Computed values

| Crystal | Space group | Case | measured | Functional | Remark | Total magnetic moment per atom [μ_B/atom] |
|---|---|---|---|---|---|---|
| MnCo4In3 | R-3m | (0001)-plane biaxial strain: +0.5% | - | HSE06 | - | 1.25 |
| Fe3PtPdNi7 | Pmmm | +3.6% shear, axes [010] and [001] | - | BEEF-vdW | - | 1.14 |
| PuIr3B2 | P6/mmm | (0001)-plane biaxial strain: +2.4% | - | MGGAC | - | 0.88 |
| CoPt7 | Fm-3m | -2% biaxial strain in the (001) plane | - | PBEsol | doubtful | 0.47 |
| SmSI | R-3m | - | - | rev-vdW-DF2 | - | 1.67 |
| MnAuAg | I4mm | - | - | LDA | - | 1.32 |
| La2NiSnO6 | P4/mmm | - | - | AM05 | - | 0.05 |
| OsHBr2Cl4 | C2/m | (100)-plane biaxial strain: -2% | - | rev-vdW-DF2 | - | 0.38 |
| SrFeBi2O6 | R3 | - | - | MS1 | - | 0.40 |
| Fe3Co | Immm | - | Fe3Co (phase not stated): saturation moment per atom = 2.5 μB (approximate peak value of Fe-Co alloys near this composition) | N12 | - | 2.31 |
| Mn2RhAuSb2 | P-4m2 | - | - | HSE06 | - | 1.44 |
| CsNiRhCl6 | P-31m | +4.5% shear, axes [11-20] and [1-100] | - | HSE06 | - | 0.22 |
| U2NiAgSn2 | P-6m2 | - | - | AM05 | - | 0.83 |
| Li3CeSb2 | P-3m1 | - | - | MGGAC | - | 0.17 |
| PbMn2S6 | P-31m | - | - | HSE06 | not the ground state | 0.47 |
| PuNTe | P4/nmm | (001)-plane biaxial strain: +1% | - | HSE06 | - | 1.18 |